Calculated properties

Calculations on the aqueous cleavage of the Ge-Ge bond of GeH(OH)2-GeH3 (a cluster model of germanium) by acid hydrolysis with H3O⁺ (3 further explicit waters, etchant at 1 mol/L, direct path with no adduct) with r²SCAN-D4/SMD//B3LYP-D4 (remark: this method missed its lab check; probably too high, as the hydronium must stay beside the bond; ωB97M-V's barriers for Ge and SiGe are far above those from measured etch rates) yield a largest free energy barrier at 25 °C measured from the reactants or any preceding minimum of 181.2 kJ mol⁻¹ and a log10 k (Eyring, per bond, k in s⁻¹, 25 °C, 1 M etchant) of -19.0. With DD-PBE0 on r²SCAN geometries, we obtain for an extra Ag atom in organosilicate glass (SiCOH) with one methyl group to each Si (charge -1, Fermi level at the gap centre, ⟨lowest-energy site⟩ averaged over the simulation cells) (remark: not checked against measurements; the glass is a bond-switching model) an insertion energy relative to an isolated Ag atom of 2.24 eV. Calculations on silver in an interstitial position (Ag_i) in monoclinic HfO2 (charge 0, spin 1/2, about C1 symmetry, nucleus: Hf with 7 O at 2.03 to 2.30 Å, 4.36 Å from the atom with the most spin) with r²SCAN on HSE06 geometries (remark: hardly checked against measurements for such a metal; this charge is never the stable one; the orbital term is left out, and may be large; the isotropic part lacks core polarization) yield a ¹⁷⁷Hf isotropic hyperfine parameter a_iso of 35.9 MHz and a ¹⁷⁷Hf anisotropic hyperfine parameter b (A∥ = a + 2b) of 0.89 MHz. Calculations on indium in an interstitial position (In_i) in cubic BN (in the lowest-energy configuration along its migration path) with DFT-HSE06 (remark: not checked against measurements) yield a lowest principal value of the force dipole tensor at defect charge q = +1, Fermi level at the top of the valence band (positive when it dilates the crystal) of 51.9 eV, a second-largest principal value of the elastic dipole tensor Pij at q = +1 with the Fermi level at the valence band edge (positive sign for expansion) of 58.3 eV and a largest principal elastic dipole component, q = +1, Fermi level referenced to and set at the VBM (positive sign for lattice dilation) of 89.1 eV. With LAK on r²SCAN geometries, we obtain for an O atom (bonded to 1 In, 1 Ga and 1 Zn; 2.15 Å from the defect) at interstitial H (charge -1; as a hydroxyl; nearest metals Ga at 2.6 Å, Ga at 2.7 Å, In at 2.9 Å, Ga at 3.0 Å and Ga at 3.4 Å) in non-crystalline InGaZnO4 (remark: such values missed their lab check; a learned potential made the glass; metals trap two of the electrons, and in HSE06 such forms are almost never as stable as charge +1; includes a lasting rearrangement of the glass; the sign means little, as η is near 1) an oxygen-17 quadrupolar coupling C_Q of -5.27 MHz. Calculations on nitrogen substituting for oxygen (N_O) in hafnium zirconium oxide HfZrO4 (Pc) (2Hf+2Zr-coordinated O site (mean 2.19 Å), net spin polarization 1 μB in the +6 charge state and 0 μB in the +5 charge state) with DD-r²SCAN (remark: it has rearranged away from the named sites; one charge is never the lowest (negative U); an unsure charge correction; a lower structure may be missing; the host also self-traps holes; such values missed their lab check) yield a vertical valence-band-to-defect transition energy, initial charge +6 of 1.84 eV. Calculations on gaseous MoCl5(OSiMe3)⁺ (doublet, cation of: pentachloro(trimethylsiloxo)molybdenum) with ωB97X-D3(BJ) (remark: the ion is at best metastable) yield a shortest center-to-ligand Mo-Cl distance of 2.184 Å, a longest Mo(center)–Cl(ligand) distance of 2.481 Å, a Mo–O separation of 1.716 Å, a min ∠Cl-Mo-Cl of 62 deg, a maximum Cl-Mo-Cl angle of 164 deg and a smallest angle subtended at molybdenum by its chlorine and oxygen neighbours of 95 deg. With binary-encounter-Bethe (BEB) theory on G0W0 levels//ωB97X-D3(BJ), we obtain for gaseous Pt(CO) (name: carbonylplatinum) (remark: not checked against measurements) a 10 eV total electron ionisation (EI) cross-section of 0.341 Å², a 12 eV total electron ionisation (EI) cross-section of 1.34 Å², a 15 eV total electron ionisation (EI) cross-section of 2.79 Å², a 20 eV total electron ionisation (EI) cross-section of 4.96 Å², a 30 eV total electron ionisation (EI) cross-section of 7.91 Å² and a 50 eV total electron ionisation (EI) cross-section of 10.2 Å². Calculations on HCOOH* → HCOO* + H* on Ru(0001) precovered with 1.3 dmbd nm⁻² (1.59 nm² cell, dmbd: 2,3-dimethylbutadiene) with harmonic transition-state theory on RPBE//rev-vdW-DF2 (remark: any barrier to entering the layer is left out) yield a log10 of the reactive sticking coefficient at 300 °C, neglecting site blocking by the layer of -4.0. Calculations on an O atom (of a hydroxyl; neighbours Ga at 1.87 Å (which has 4 O), In at 2.25 Å (6 O); H at 0.971 Å; 0.97 Å from the defect) at interstitial H (charge +1; as a hydroxyl; nearest metals Ga at 2.3 Å, In at 2.8 Å, Ga at 3.0 Å, Zn at 3.1 Å and Ga at 3.2 Å) in amorphous 1:4:1 indium-gallium-zinc oxide with HSE06 on r²SCAN geometries (remark: such values missed their lab check; a learned potential made the glass; includes a lasting rearrangement of the glass) yield an oxygen-17 quadrupolar coupling C_Q of 7.89 MHz and a quadrupolar asymmetry parameter ηQ of 0.62. Calculations on an isolated [110] wire in vacuum, 0.57 nm in diameter, of Os-Al compound OsAl (Pm-3m) (longitudinal transport at 300 K, one 8-atom Al4Os4 unit per period) with DFT-r2SCAN (remark: not checked against measurements; partly reconstructed from the ideal cut) yield a ballistic conductance Gb with EF shifted by -0.2 eV of 2.00 G₀, a ballistic conductance Gb with EF shifted by -0.1 eV of 1.70 G₀, a ballistic conductance Gb with EF shifted by +0.1 eV of 1.36 G₀ and a ballistic conductance Gb with EF shifted by +0.2 eV of 2.89 G₀. Calculations on an O atom (bonded to 1 In and 2 Ga; 2.92 Å from the defect) at an O vacancy holding two H (charge 0; as two H on metals; the missing O was bonded to 1 In and 2 Ga; nearest metals Ga at 2.0 Å, Ga at 2.2 Å, In at 2.3 Å, Ga at 2.8 Å and Ga at 3.5 Å) in a-In-Ga-O (cation ratio In:Ga = 1:2) with DFT-r2SCAN (remark: not checked against measurements; a learned potential made the glass; with the core hole its sign may differ) yield an O 1s XPS binding energy shift (initial-state approximation) referenced to the mean of all O sites in the defect-free film of 0.39 eV and a ΔEB(O 1s, initial state) with respect to the same site in the defect-free cell of 0.07 eV. Calculations on the palladium silicide PdSi (Pnma) (structure type MnP, lattice parameters b < a < c, [010] tensile test under uniaxial stress conditions) with DFT-r2SCAN yield a true stress at 1% elongation of 0.85 GPa, a true stress at 2.5% elongation of 2.26 GPa, a true stress at 5% elongation of 4.95 GPa, a true stress at 7.5% elongation of 7.39 GPa, a true stress at 10% elongation of 9.66 GPa and a true stress at 12.5% elongation of 12.0 GPa. Calculations on an O atom (bonded to 2 In and 2 Zn; 3.42 Å from the defect) at an O vacancy holding two H (charge 0; as two H on metals; the missing O was bonded to 2 In and 1 Zn; nearest metals Zn at 1.9 Å, In at 2.2 Å, In at 2.4 Å, Zn at 3.2 Å and In at 3.4 Å) in a-In-Zn-O (cation ratio In:Zn = 5:1) with LAK on r²SCAN geometries (remark: such values missed their lab check; a learned potential made the glass; the structure isn't a minimum in HSE06) yield an oxygen-17 quadrupolar coupling C_Q of 3.30 MHz. Calculations on a single Mg adatom at a densely packed step edge of Au(100) with RPBE yield a step attachment energy at the ascending step edge, relative to the terrace (negative if bound to the step) of -0.224 eV. Calculations on the gas-phase protolysis TaH3Br2 + H2 → TaH4Br + HBr with collision-limit rate theory on ωB97M-V//ωB97X-D3(BJ) (remark: this method missed its lab check on rates; no saddle was found, and the real rate may be far lower) yield a log10 of an upper bound on the high-pressure-limit rate coefficient in cm³ molecule⁻¹ s⁻¹ at 100 °C of -34.1, a log10 of an upper bound on the high-pressure-limit rate coefficient in cm³ molecule⁻¹ s⁻¹ at 200 °C of -28.5, a log10 of an upper bound on the high-pressure-limit rate coefficient in cm³ molecule⁻¹ s⁻¹ at 300 °C of -24.9 and a log10 of an upper bound on the high-pressure-limit rate coefficient in cm³ molecule⁻¹ s⁻¹ at 400 °C of -22.3. With DFT-r2SCAN, we obtain for an extra Co atom in amorphous sp²-bonded BN (charge 0, mean over cells' lowest sites) (remark: the glass is a bond-switching model; charge or spin leaves the guest in some cells; an electronic state is unsure) a Bader charge of Co of 0.73 e and a net spin magnetization of 1.7 μB. With PBEsol on r²SCAN geometries, we obtain for Ag migration by the vacancy mechanism in NbSi2 (P6222) (on Nb's site, paired with a vacancy of Nb) (remark: not checked against measurements; an upper bound; activation energies built on it missed their lab check) a migration barrier in all three dimensions of 4.81 eV and a highest saddle-point energy for solute jumps, relative to the most stable solute–vacancy pair of 3.53 eV. With r²SCAN on HSE06 geometries, we obtain for Cl on O's site next to Y on Zr's site in monoclinic ZrO2 (P21/c) (charge +1, spin 1/2, on the O site with 3 Zr at a mean 2.09 Å, about C1 symmetry, nucleus: O with 3 Zr at 2.04 to 2.18 Å, 2.65 Å from the atom with the most spin) (remark: this charge is never the stable one; in a test radical the isotropic part was over 25% off the all-electron value) an isotropic hyperfine parameter a for ¹⁷O of -11.5 MHz and a ¹⁷O anisotropic HFCC A_aniso (A∥ = A_iso + 2A_aniso) of -10.6 MHz. With DFT-HSE06, we obtain for N on O's site in bixbyite In2O3 (Ia-3) (charge +2, spin 1/2, about C1 symmetry, nucleus: N with 1 O at 1.39 Å and 3 In at 2.29 to 2.32 Å, part of the defect and with the most spin) a ¹⁴N HFC principal value Aii (lowest in magnitude) of -5.27 MHz, a ¹⁴N HFC principal value Aii (second largest in magnitude) of -8.71 MHz, a largest-magnitude principal value of the ¹⁴N hyperfine tensor of 93.5 MHz and a core spin-polarisation contribution to the ¹⁴N Fermi contact term of -33.8 MHz. Calculations on the band of the Si-O stretch of OH bonded to Si (mixed with the bend of OH bonded to Si; motion of the slab's own bonds; 5 modes per cell) at the reacting site before the step O-H* + Hf(MeCp)2Me(OMe) → O-Hf(MeCp)Me(OMe)* + MeCpH on (101) surface of α-cristobalite SiO2 with 4.9 Q³ silanols/nm² (1.6 nm² surface cell) with DFT-PBEsol yield a bond length averaged over the stretching bonds of 1.641 Å. With PBEsol on r²SCAN geometries, we obtain for tin diffusion via vacancies in Ir-Al compound IrAl (Pm-3m) (substitutional on the Al site, paired with V_Al) (remark: not checked against measurements) an impurity–vacancy binding energy (positive if attractive) of 0.43 eV. With r²SCAN+rVV10, we obtain for a w-Al0.67Sc0.33N(0001) capacitor (Pt(111) electrodes, shorted, V = 0) (8 cation planes thick, ordered alloy with zigzag chains of the rarer cation, fcc Pt strained to fit the film, abrupt single-domain model, with Sc in place of all the outermost cations at its top interface, polarized away from the top interface, planes counted from the interface that the polarization points away from) (remark: not checked against measurements) a local density of states at the Fermi energy in cation plane 7 of 0.0093 per eV per cation and a local density of states at the Fermi energy in cation plane 8 of 0.017 per eV per cation. Calculations on nickel substituting for yttrium (Ni_Y) in bixbyite O3Y2 (charge 0, spin 1/2, on the Y site with 6 O at a mean 2.28 Å, about Ci symmetry, nucleus: O with 1 Ni at 2.00 Å and 3 Y at 2.34 to 2.35 Å, 2.0 Å from the atom with the most spin, mean of 2 alike) with PBEsol on HSE06 geometries yield an isotropic hyperfine parameter a for ¹⁷O of -6.06 MHz, a ¹⁷O anisotropic HFCC A_aniso (A∥ = A_iso + 2A_aniso) of 0.91 MHz, an electric quadrupole interaction constant eQV_zz/h of O-17 of -5.87 MHz and a spin density integrated over the atom's Voronoi cell of -0.007 electrons.